DFT results

InNi3 (Pm-3m, #221)
functional: PBEsol+DMFT
largest long-lived d-shell local moment in the paramagnetic state: 0.190 μ_B
largest instantaneous d-electron local moment: 0.998 μ_B

V4AlS8 (F-43m), Br substituting for S (4-fold site), 1 in 16
functional: PBEsol+DMFT
largest long-lived d-shell local moment in the paramagnetic state: 1.391 μ_B
largest instantaneous d-electron local moment: 2.181 μ_B

Au2Rh2Sr4CN (I4/mmm, #139)
functional: PBEsol+DMFT
largest long-lived d-shell local moment in the paramagnetic state: 0.000 μ_B
largest instantaneous d-electron local moment: 1.126 μ_B
quasiparticle mass enhancement: 1.018

CoFCl (P21/m)
functional: PBEsol+DMFT
largest long-lived d-shell local moment in the paramagnetic state: 2.908 μ_B
largest instantaneous d-electron local moment: 2.924 μ_B

LaPdIn2 (Cmcm)
functional: PBEsol+DMFT
largest long-lived d-shell local moment in the paramagnetic state: 0.011 μ_B
largest instantaneous d-electron local moment: 0.725 μ_B
quasiparticle mass enhancement: 1.003

LaRhSn (P31m), Bi substituting for Sn, 1 in 9
functional: PBEsol+DMFT
largest long-lived d-shell local moment in the paramagnetic state: 0.056 μ_B
largest instantaneous d-electron local moment: 1.179 μ_B

TlFe2Se2 (I4/mmm, #139)
functional: PBEsol+DMFT
largest long-lived d-shell local moment in the paramagnetic state: 2.803 μ_B
largest instantaneous d-electron local moment: 2.936 μ_B

Co4Ir3(001) slab (I4/mmm, #139), 12.2 Å film
functional: PBEsol+DMFT
largest long-lived d-shell local moment in the paramagnetic state: 1.007 μ_B
largest instantaneous d-electron local moment: 1.710 μ_B
quasiparticle mass enhancement: 2.197

NiSc (Pm-3m, #221)
functional: PBEsol+DMFT
largest long-lived d-shell local moment in the paramagnetic state: 0.060 μ_B
largest instantaneous d-electron local moment: 1.004 μ_B
quasiparticle mass enhancement: 1.159

FeCo (Pm-3m, #221)
functional: PBEsol+DMFT
largest long-lived d-shell local moment in the paramagnetic state: 2.302 μ_B
largest instantaneous d-electron local moment: 2.611 μ_B

Ni4PdFe4Mn (P4mm, #99)
functional: PBEsol+DMFT
largest long-lived d-shell local moment in the paramagnetic state: 3.292 μ_B
largest instantaneous d-electron local moment: 3.498 μ_B

MnCaCs2F6 (Fm-3m, #225), O atom occupying a F lattice site (O_F), 1 in 18
functional: PBEsol+DMFT
largest long-lived d-shell local moment in the paramagnetic state: 4.923 μ_B
largest instantaneous d-electron local moment: 4.930 μ_B

Sn4Ni2Co (R-3m, #166), Zn atom occupying a Ni lattice site (Zn_Ni), 1 in 8
functional: PBEsol+DMFT
largest long-lived d-shell local moment in the paramagnetic state: 0.213 μ_B
largest instantaneous d-electron local moment: 1.382 μ_B

La2Pd2PAsO2 (P4mm), neutral La vacancy (site 1 of 2), 32-atom cell
functional: PBEsol+DMFT
largest long-lived d-shell local moment in the paramagnetic state: 0.021 μ_B
largest instantaneous d-electron local moment: 0.822 μ_B

AgRhF4 (P21/c), Pd substituting for Rh, 1 in 4
functional: PBEsol+DMFT
largest long-lived d-shell local moment in the paramagnetic state: 1.755 μ_B
largest instantaneous d-electron local moment: 1.820 μ_B

PdTa2S6 (C2/m, #12)
functional: PBEsol+DMFT
largest long-lived d-shell local moment in the paramagnetic state: 0.020 μ_B
largest instantaneous d-electron local moment: 0.850 μ_B